{"compound": "AlPb3La12", "space_group": "P4/mmm", "method": "PBEsol", "lowest zone-center optical phonon frequency (negative if imaginary) [cm-1]": 31.41}
{"compound": "PdRbCsGe2", "space_group": "P-6m2", "method": "r2SCAN", "lowest zone-center optical phonon frequency (negative if imaginary) [cm-1]": 15.32}
{"compound": "V2PtS6", "space_group": "C2/m", "method": "rVV10", "lowest zone-center optical phonon frequency (negative if imaginary) [cm-1]": 76.34}
{"compound": "NaPbRhH6", "space_group": "F-43m", "method": "MACE-MPA-0 (machine-learned potential)", "lowest zone-center optical phonon frequency (negative if imaginary) [cm-1]": 61.17}
{"compound": "AlGa2As3", "space_group": "I-4m2", "system": "biaxially strained by +1.2% in the (001) plane", "method": "r2SCAN", "lowest zone-center optical phonon frequency (negative if imaginary) [cm-1]": 79.50}
{"compound": "CuRuW2", "space_group": "P4/mmm", "method": "PBEsol", "lowest zone-center optical phonon frequency (negative if imaginary) [cm-1]": 126.5}
{"compound": "Ba2ZnO3", "space_group": "P-3m1", "method": "rigid-ion Morse (force field)", "remark": "doubtful: it relaxed to a cell whose proportions differ from the given one's by over 8%", "lowest zone-center optical phonon frequency (negative if imaginary) [cm-1]": -103.3}
{"compound": "ScNbNi4Al2", "space_group": "P-6m2", "method": "HSE06", "lowest zone-center optical phonon frequency (negative if imaginary) [cm-1]": 110.1}